First-principles data

r²SCAN+U run on TiTaO4 (I41md) finished: ⟨q_Bader⟩(Ti) = 2.11 e, ⟨q_Bader⟩(Ta) = 3.05 e, ⟨q_Bader⟩(O) = -1.29 e
DFT (r2SCAN) run on Ca2Cl2F5Rb3 (I4/mmm) finished: ⟨q_Bader⟩(Rb) = 0.88 e, ⟨q_Bader⟩(Ca) = 1.65 e, ⟨q_Bader⟩(Cl) = -0.83 e, ⟨q_Bader⟩(F) = -0.86 e
DFT (r2SCAN) run on Al3Nb12V (Pmmm) finished: ⟨q_Bader⟩(Nb) = 0.07 e, ⟨q_Bader⟩(V) = 0.10 e, ⟨q_Bader⟩(Al) = -0.30 e
DFT (r2SCAN) run on Ag4F2O (C2/m) finished: ⟨q_Bader⟩(Ag) = 0.61 e, ⟨q_Bader⟩(O) = -0.95 e, ⟨q_Bader⟩(F) = -0.74 e